Relaxed structures from a DFT study of RuCp2 adsorbed on bare Ge(111), with adatoms and rest atoms (2×2)

They can include metastable forms and reference structures, such as a clean host or a free molecule. Learned potentials proposed many of the starting structures, and made any amorphous part.

A slab (C10Ge75H22Ru), relaxed in r2SCAN+rVV10 with the first 36 atoms held:
108
Lattice="13.8561 0 0 -6.928 11.9997 0 0 0 31" pbc="T T F"
H 0.021 0.011 5.003
H 6.934 0.01 5
H 3.463 1.998 5.003
H 10.391 2.024 5.003
H 0.006 4.01 5
H 6.949 4.011 5.003
H 3.463 6.024 5.003
H 10.391 5.998 5.003
H 0.021 8.011 5.003
H 6.934 8.01 5
H -3.465 10.024 5.003
H 3.463 9.998 5.003
Ge 0 0 6.544
Ge 6.928 0 6.544
Ge 3.464 2 6.544
Ge 10.392 2 6.544
Ge 0 4 6.544
Ge 6.928 4 6.544
Ge -3.464 6 6.544
Ge 3.464 6 6.544
Ge 0 8 6.544
Ge 6.928 8 6.544
Ge -3.464 10 6.544
Ge 3.464 10 6.544
Ge 4.619 0 7.36
Ge 11.547 0 7.36
Ge 1.155 2 7.36
Ge 8.083 2 7.36
Ge -2.309 4 7.36
Ge 4.619 4 7.36
Ge 1.155 6 7.36
Ge 8.083 6 7.36
Ge -2.309 8 7.36
Ge 4.619 8 7.36
Ge -5.773 10 7.36
Ge 1.155 10 7.36
Ge 4.706 0.012 9.8
Ge 11.551 0.006 9.84
Ge 8.051 1.944 9.786
Ge 1.119 2.074 9.798
Ge -2.234 4.006 9.785
Ge 4.625 4.005 9.842
Ge 1.118 5.936 9.798
Ge 8.052 6.066 9.785
Ge -2.305 8.005 9.84
Ge 4.706 7.999 9.8
Ge 8.051 9.934 9.798
Ge 1.124 10.075 9.798
Ge 2.315 0.003 10.24
Ge 9.242 4.004 10.237
Ge 2.315 8.002 10.24
Ge 9.257 0.011 10.73
Ge 5.777 2.025 10.738
Ge 12.694 1.994 10.726
Ge 2.33 4.004 10.734
Ge -1.162 6.015 10.728
Ge 5.778 5.984 10.736
Ge -4.598 7.997 10.729
Ge -1.158 9.991 10.729
Ge 5.769 10.018 10.728
Ge 2.324 0.02 12.629
Ge 9.228 4.017 12.583
Ge 2.323 8.018 12.629
Ge 9.084 0.026 13.232
Ge 5.877 1.887 13.245
Ge -1.081 2.152 13.227
Ge 2.149 4.013 13.24
Ge -1.079 5.866 13.229
Ge 5.873 6.13 13.243
Ge 9.084 7.999 13.232
Ge 5.863 9.873 13.231
Ge -1.069 10.146 13.233
Ge 0.107 0.015 13.771
Ge 3.429 1.927 13.78
Ge 10.325 2.139 13.757
Ge 7.092 4.007 13.823
Ge 10.327 5.883 13.766
Ge 3.425 6.097 13.775
Ge 0.107 8.002 13.771
Ge 3.418 9.931 13.778
Ge -3.514 10.092 13.773
Ge 6.931 0.006 14.468
Ge -0.006 4.006 14.476
Ge 6.931 8.009 14.465
Ge 2.313 0.006 15.206
Ge 2.314 8.009 15.206
Ge 9.303 4.006 15.289
H 8.578 1.707 16.58
H 8.391 6.215 16.588
H 11.265 2.04 16.733
H -2.765 6.131 16.784
C 9.142 1.963 17.465
C 8.961 5.997 17.48
C 10.566 2.114 17.553
C 10.391 5.981 17.591
Ru 9.64 4.003 18.25
C 8.595 2.129 18.765
C 8.411 5.76 18.768
C 10.895 2.351 18.916
H 7.549 2.07 19.022
H 7.36 5.716 19.008
C -3.138 5.759 18.957
H 11.887 2.504 19.309
H -2.142 5.695 19.366
C 9.677 2.362 19.665
C 9.495 5.62 19.685
H 9.591 2.534 20.728
H 9.408 5.428 20.743

A slab (C10Ge75H22Ru), relaxed in r2SCAN+rVV10 with the first 36 atoms held:
108
Lattice="13.8561 0 0 -6.928 11.9997 0 0 0 31" pbc="T T F"
H 0.021 0.011 5.003
H 6.934 0.01 5
H 3.463 1.998 5.003
H 10.391 2.024 5.003
H 0.006 4.01 5
H 6.949 4.011 5.003
H 3.463 6.024 5.003
H 10.391 5.998 5.003
H 0.021 8.011 5.003
H 6.934 8.01 5
H -3.465 10.024 5.003
H 3.463 9.998 5.003
Ge 0 0 6.544
Ge 6.928 0 6.544
Ge 3.464 2 6.544
Ge 10.392 2 6.544
Ge 0 4 6.544
Ge 6.928 4 6.544
Ge -3.464 6 6.544
Ge 3.464 6 6.544
Ge 0 8 6.544
Ge 6.928 8 6.544
Ge -3.464 10 6.544
Ge 3.464 10 6.544
Ge 4.619 0 7.36
Ge 11.547 0 7.36
Ge 1.155 2 7.36
Ge 8.083 2 7.36
Ge -2.309 4 7.36
Ge 4.619 4 7.36
Ge 1.155 6 7.36
Ge 8.083 6 7.36
Ge -2.309 8 7.36
Ge 4.619 8 7.36
Ge -5.773 10 7.36
Ge 1.155 10 7.36
Ge 4.702 0.001 9.799
Ge 11.55 0.005 9.841
Ge 8.048 1.931 9.798
Ge 1.121 2.075 9.798
Ge -2.226 4.009 9.799
Ge 4.622 4.006 9.839
Ge 1.121 5.942 9.785
Ge 8.043 6.072 9.798
Ge -2.305 8.005 9.841
Ge 4.693 8.006 9.785
Ge 8.042 9.935 9.798
Ge 1.123 10.065 9.785
Ge 2.311 0.001 10.24
Ge 9.239 4.001 10.239
Ge 2.311 8.001 10.237
Ge 5.767 2.018 10.729
Ge 12.697 1.991 10.732
Ge 2.328 4.01 10.729
Ge -1.154 6.021 10.733
Ge 5.763 5.994 10.728
Ge -4.6 8.004 10.731
Ge -1.153 9.987 10.731
Ge 5.762 10.015 10.732
Ge 2.328 11.995 10.732
Ge 2.32 0.023 12.629
Ge 9.249 4.021 12.628
Ge 2.315 8.027 12.584
Ge 5.863 1.872 13.232
Ge -1.067 2.152 13.238
Ge 2.156 4.028 13.231
Ge -1.054 5.883 13.237
Ge 5.843 6.154 13.231
Ge 9.078 8.014 13.236
Ge 5.848 9.869 13.235
Ge -1.06 10.14 13.236
Ge 2.155 11.997 13.236
Ge 0.106 0.005 13.773
Ge 3.419 1.933 13.778
Ge 10.342 2.094 13.772
Ge 7.032 4.016 13.77
Ge 10.355 5.927 13.777
Ge 3.391 6.142 13.765
Ge 0.154 8.01 13.782
Ge 3.4 9.884 13.79
Ge -3.506 10.1 13.774
Ge 6.93 0.009 14.472
Ge 0.008 4.013 14.474
Ge 6.926 8.009 14.472
Ge 2.314 0.01 15.206
Ge 9.239 4.009 15.204
Ge 2.319 7.999 15.288
H 4.588 6.883 16.641
H 2.282 5.442 16.707
H 2.248 10.521 16.695
H -0.011 9.052 16.767
C 2.761 5.925 17.546
C 3.977 6.688 17.51
C 0.636 9.255 17.606
C 1.839 10.034 17.567
Ru 2.334 7.98 18.288
C 4.272 7.109 18.834
C 2.314 5.875 18.894
C 0.427 8.835 18.947
C 2.372 10.091 18.883
H 5.124 7.7 19.133
H 1.426 5.373 19.247
H 3.272 10.605 19.181
H -0.396 8.234 19.302
C 3.247 6.605 19.692
C 1.497 9.354 19.738
H 3.181 6.763 20.758
H 1.632 9.202 20.799

A slab (C10Ge75H22Ru), relaxed in r2SCAN+rVV10 with the first 36 atoms held:
108
Lattice="13.8561 0 0 -6.928 11.9997 0 0 0 31" pbc="T T F"
H 0.021 0.011 5.003
H 6.934 0.01 5
H 3.463 1.998 5.003
H 10.391 2.024 5.003
H 0.006 4.01 5
H 6.949 4.011 5.003
H 3.463 6.024 5.003
H 10.391 5.998 5.003
H 0.021 8.011 5.003
H 6.934 8.01 5
H -3.465 10.024 5.003
H 3.463 9.998 5.003
Ge 0 0 6.544
Ge 6.928 0 6.544
Ge 3.464 2 6.544
Ge 10.392 2 6.544
Ge 0 4 6.544
Ge 6.928 4 6.544
Ge -3.464 6 6.544
Ge 3.464 6 6.544
Ge 0 8 6.544
Ge 6.928 8 6.544
Ge -3.464 10 6.544
Ge 3.464 10 6.544
Ge 4.619 0 7.36
Ge 11.547 0 7.36
Ge 1.155 2 7.36
Ge 8.083 2 7.36
Ge -2.309 4 7.36
Ge 4.619 4 7.36
Ge 1.155 6 7.36
Ge 8.083 6 7.36
Ge -2.309 8 7.36
Ge 4.619 8 7.36
Ge -5.773 10 7.36
Ge 1.155 10 7.36
Ge 4.702 0.008 9.796
Ge 11.549 0.007 9.839
Ge 8.047 1.936 9.796
Ge 1.119 2.073 9.795
Ge -2.227 4.004 9.793
Ge 4.625 4.005 9.839
Ge 1.118 5.934 9.794
Ge 8.047 6.072 9.794
Ge -2.307 8.004 9.838
Ge 4.702 8.005 9.795
Ge 8.045 9.935 9.794
Ge 1.121 10.075 9.796
Ge 2.311 0.001 10.237
Ge 9.241 4.004 10.24
Ge 2.311 8.001 10.237
Ge 9.258 0.006 10.737
Ge 5.77 2.02 10.737
Ge 12.696 1.99 10.73
Ge 2.332 4.003 10.729
Ge -1.16 6.016 10.727
Ge 5.769 5.99 10.73
Ge -4.601 8.003 10.727
Ge -1.16 9.99 10.724
Ge 5.766 10.02 10.729
Ge 2.319 0.033 12.621
Ge 9.243 4.008 12.621
Ge 2.334 8.024 12.621
Ge 9.077 0.017 13.242
Ge 5.87 1.869 13.242
Ge -1.071 2.151 13.232
Ge 2.15 4.015 13.23
Ge -1.063 5.867 13.224
Ge 5.864 6.147 13.232
Ge 9.079 8.011 13.225
Ge 5.867 9.869 13.229
Ge -1.066 10.153 13.222
Ge 0.115 8.007 13.749
Ge 0.11 0.011 13.772
Ge 3.424 1.928 13.781
Ge 10.343 2.107 13.782
Ge 7.047 4.011 13.782
Ge 10.352 5.929 13.761
Ge 3.42 6.1 13.772
Ge 3.424 9.929 13.781
Ge -3.514 10.102 13.75
Ge 6.929 0.001 14.49
Ge 0.005 4.007 14.477
Ge 6.933 8.007 14.477
Ge 2.317 0.001 15.204
Ge 9.27 4.054 15.213
Ge 2.309 8.007 15.204
H -2.093 8.396 15.772
C -2.497 7.657 16.448
H -0.778 6.247 16.746
H -4.597 8.373 16.783
C -1.795 6.527 16.976
C -3.819 7.655 16.996
C -2.683 5.826 17.847
C 9.922 6.523 17.859
H -2.451 4.927 18.395
H 9.044 6.242 18.42
H -0.943 10.392 18.435
Ru -2.366 7.854 18.602
C -1.333 9.687 19.153
H 0.386 8.289 19.474
H -3.418 10.424 19.506
C -0.63 8.571 19.702
C -2.645 9.702 19.718
C -1.507 7.896 20.605
C -2.753 8.595 20.614
H -1.269 7.017 21.181
H -3.621 8.337 21.201

A slab (C10Ge75H22Ru), relaxed in r2SCAN+rVV10 with the first 36 atoms held:
108
Lattice="13.8561 0 0 -6.928 11.9997 0 0 0 31" pbc="T T F"
H 0.021 0.011 5.003
H 6.934 0.01 5
H 3.463 1.998 5.003
H 10.391 2.024 5.003
H 0.006 4.01 5
H 6.949 4.011 5.003
H 3.463 6.024 5.003
H 10.391 5.998 5.003
H 0.021 8.011 5.003
H 6.934 8.01 5
H -3.465 10.024 5.003
H 3.463 9.998 5.003
Ge 0 0 6.544
Ge 6.928 0 6.544
Ge 3.464 2 6.544
Ge 10.392 2 6.544
Ge 0 4 6.544
Ge 6.928 4 6.544
Ge -3.464 6 6.544
Ge 3.464 6 6.544
Ge 0 8 6.544
Ge 6.928 8 6.544
Ge -3.464 10 6.544
Ge 3.464 10 6.544
Ge 4.619 0 7.36
Ge 11.547 0 7.36
Ge 1.155 2 7.36
Ge 8.083 2 7.36
Ge -2.309 4 7.36
Ge 4.619 4 7.36
Ge 1.155 6 7.36
Ge 8.083 6 7.36
Ge -2.309 8 7.36
Ge 4.619 8 7.36
Ge -5.773 10 7.36
Ge 1.155 10 7.36
Ge 4.701 0.006 9.794
Ge 11.552 0.006 9.839
Ge 8.044 1.933 9.795
Ge 1.121 2.069 9.797
Ge -2.226 4.002 9.795
Ge 4.621 4.004 9.839
Ge 1.119 5.931 9.795
Ge 8.046 6.072 9.795
Ge -2.306 8.007 9.837
Ge 4.701 8.005 9.795
Ge 8.044 9.934 9.794
Ge 1.12 10.073 9.795
Ge 9.239 4.001 10.234
Ge 2.31 8 10.235
Ge -4.615 11.996 10.243
Ge 9.259 0.003 10.731
Ge 5.767 2.018 10.733
Ge 12.699 1.988 10.736
Ge 2.33 4 10.736
Ge -1.161 6.018 10.723
Ge 5.767 5.988 10.73
Ge -4.601 8.003 10.726
Ge -1.159 9.992 10.727
Ge 5.767 10.019 10.732
Ge 2.312 0.04 12.623
Ge 9.243 4.006 12.619
Ge 2.341 8.022 12.619
Ge 9.077 0.012 13.233
Ge 5.86 1.866 13.235
Ge -1.064 2.151 13.24
Ge 2.15 4.012 13.24
Ge -1.06 5.866 13.221
Ge 5.864 6.151 13.231
Ge 9.078 8.016 13.222
Ge 5.87 9.874 13.233
Ge -1.068 10.153 13.225
Ge 10.346 5.92 13.747
Ge 0.12 8.01 13.741
Ge 0.117 0.012 13.785
Ge 3.417 1.923 13.792
Ge 10.347 2.098 13.775
Ge 7.037 4.007 13.774
Ge 3.42 6.099 13.775
Ge 3.426 9.927 13.78
Ge -3.51 10.101 13.756
Ge 6.931 0.005 14.483
Ge 0.002 4.013 14.485
Ge 6.934 8.009 14.478
Ge 9.25 4.019 15.203
Ge 2.303 8.008 15.203
Ge -4.594 11.974 15.215
H -2.146 7.795 15.47
C -2.497 8.343 16.331
H 9.293 7.524 16.644
H -0.759 9.671 16.823
C -3.772 8.186 16.963
C -1.753 9.324 17.059
H -0.886 5.169 17.472
C -3.815 9.074 18.081
C -2.57 9.775 18.14
C -1.179 5.703 18.364
Ru -2.195 7.629 18.351
H 10.611 4.934 18.763
H 0.615 6.968 18.807
H -4.645 9.195 18.76
H -2.296 10.518 18.873
C -2.428 5.58 19.048
C -0.384 6.658 19.07
C -2.405 6.458 20.175
C -1.141 7.125 20.189
H -3.2 6.59 20.892
H -0.814 7.848 20.919

A slab (C10Ge75H22Ru), relaxed in r2SCAN+rVV10 with the first 36 atoms held:
108
Lattice="13.8561 0 0 -6.928 11.9997 0 0 0 31" pbc="T T F"
H 0.021 0.011 5.003
H 6.934 0.01 5
H 3.463 1.998 5.003
H 10.391 2.024 5.003
H 0.006 4.01 5
H 6.949 4.011 5.003
H 3.463 6.024 5.003
H 10.391 5.998 5.003
H 0.021 8.011 5.003
H 6.934 8.01 5
H -3.465 10.024 5.003
H 3.463 9.998 5.003
Ge 0 0 6.544
Ge 6.928 0 6.544
Ge 3.464 2 6.544
Ge 10.392 2 6.544
Ge 0 4 6.544
Ge 6.928 4 6.544
Ge -3.464 6 6.544
Ge 3.464 6 6.544
Ge 0 8 6.544
Ge 6.928 8 6.544
Ge -3.464 10 6.544
Ge 3.464 10 6.544
Ge 4.619 0 7.36
Ge 11.547 0 7.36
Ge 1.155 2 7.36
Ge 8.083 2 7.36
Ge -2.309 4 7.36
Ge 4.619 4 7.36
Ge 1.155 6 7.36
Ge 8.083 6 7.36
Ge -2.309 8 7.36
Ge 4.619 8 7.36
Ge -5.773 10 7.36
Ge 1.155 10 7.36
Ge 11.542 0.037 9.806
Ge 8.058 1.933 9.788
Ge 1.145 2.01 9.822
Ge -2.211 3.984 9.803
Ge 4.633 4.016 9.843
Ge 1.108 5.946 9.788
Ge 8.055 6.07 9.788
Ge -2.279 8.011 9.822
Ge 4.686 7.981 9.77
Ge 8.083 9.995 9.801
Ge 1.096 10.073 9.8
Ge -2.292 11.985 9.819
Ge 9.252 4.001 10.224
Ge 2.305 8.009 10.229
Ge 2.318 0.009 10.587
Ge -4.583 8.01 10.637
Ge 5.745 10.015 10.551
Ge 5.761 1.999 10.683
Ge 2.321 3.997 10.678
Ge -1.165 6.012 10.729
Ge 5.786 6.008 10.749
Ge 2.332 11.995 10.709
Ge -1.139 1.974 10.765
Ge -1.175 9.996 10.766
Ge 9.265 3.979 12.608
Ge 2.297 8.01 12.613
Ge 5.774 9.982 12.968
Ge -4.661 11.958 13.045
Ge 9.226 8.015 13.087
Ge 9.094 0.006 13.204
Ge 5.95 1.907 13.199
Ge 2.17 4.09 13.189
Ge -1.034 5.838 13.233
Ge -1.066 2.046 13.285
Ge 5.866 6.154 13.278
Ge -1.156 10.1 13.281
Ge 3.509 2.05 13.395
Ge 10.373 5.891 13.694
Ge 3.417 9.916 13.715
Ge 10.347 2.086 13.768
Ge 7.091 4.038 13.814
Ge 3.427 6.147 13.806
Ge 0.114 7.999 13.76
Ge 6.906 11.875 14.033
Ge 7 8.198 14.088
Ge -3.548 10 14.101
Ge 0.031 11.972 14.422
Ge 0.026 3.953 14.466
Ge 9.289 4.02 15.204
Ge 2.326 8.041 15.212
H 4.656 0.389 15.651
H 9.137 7.622 15.807
H -2.048 8.065 15.834
H 1.997 0.863 15.882
Ge 7.336 10.084 15.977
C 4.023 0.106 16.479
C 2.631 0.37 16.605
C -4.136 8.036 16.615
Ru -4.027 10.172 16.586
C -2.726 8.255 16.657
C -2.448 11.502 17.692
C -4.594 8.306 17.931
H -1.435 11.184 17.885
C -4.716 11.842 17.86
C -2.318 8.247 18.062
H 8.23 8.227 18.245
H -5.715 11.895 18.266
H -1.294 8.291 18.403
C -3.554 11.338 18.537
C -3.439 8.268 18.828
H -3.548 10.868 19.506
H -3.491 8.342 19.904
